First-principles data

hexagonal TaNbC2 [P6_3/mmc] was studied in r²SCAN, where its formation energy from the elements equals -0.7 eV atom⁻¹.
Within r²SCAN, tetragonal NbBeAs [P4/nmm] is found to have a density of 6.25 g/cm³, an atomisation energy per atom of 4.40 eV atom⁻¹ and a DOS(EF) of 0.721 per eV per atom.
monoclinic NaSi3BO8 [C2] (element: Na) was studied in a learned potential, harmonic, on a structure that the potential relaxed and DFT didn't, where its frequency of the softest zone-centre optic mode with a machine-learning interatomic potential (negative when imaginary) equals 35 1/cm, its MLIP highest zone-center phonon frequency without the non-analytical correction equals 1168 1/cm, its MLIP-predicted frequency of the softest cell-doubling mode (negative for an unstable mode) equals 37 1/cm, its frequency of the most unstable phonon mode with a machine-learned interatomic potential (negative, or 0 if all modes are stable) equals 0 1/cm, its maximum phonon frequency (machine-learning potential) equals 1231 1/cm and its ⟨ωph⟩ (ML potential) equals 567 1/cm.
α-sodium aluminate was studied in LDA, where its TDDFT absorption depth at 30.4 nm equals 19.2 nm, its TDDFT absorption depth at 58.4 nm equals 7.5 nm, its reflectivity at 30.4 nm (TDDFT) equals 0.59 % and its reflectivity at 58.4 nm (TDDFT) equals 15.9 %.
Within r²SCAN, rhombohedral Sc2W2AlC2N [R-3m] is found to have a formation energy from the elements of -0.8 eV atom⁻¹.
monoclinic lanthanum(III) tungstate [C2/c] was studied in r²SCAN, where its formation energy from the elements equals -2.9 eV atom⁻¹. As measured, La2W3O12 (C2/c) has a formation enthalpy of -4540 kJ/mol.
orthorhombic GaPH2Cl2 [Imm2] was studied in HSE, where its computed minimum vertical gap between the valence and conduction bands equals 4.31 eV.
Within r2SCAN+rVV10, triclinic IrReAs2Te2 [P-1] is found to have a density of 10.74 g/cm³ and an atomisation energy per atom of 4.70 eV atom⁻¹.
hexagonal Th5In3 [P6_3/mcm] was studied in r²SCAN, where its density equals 10.01 g/cm³, its decomposition energy ΔEd (compound minus competing phases) equals 55 meV per atom, its atomisation energy per atom equals 4.88 eV atom⁻¹ and its DOS(EF) equals 1.09 per eV per atom.
Within r2SCAN+rVV10, orthorhombic KAg5Se [Cmcm] is found to have a net magnetic moment μ of 0.0 μ_B/atom.
Within HSE, orthorhombic K2NaSb [Cmcm] is found to have a volume per atom of 40 Å^3/atom.
vacancy-ordered double perovskite cesium platinum iodide was studied in a fit to the RPA's screening (on r2SCAN's bands), where its inverse screening length μ equals 1.14 Å⁻¹.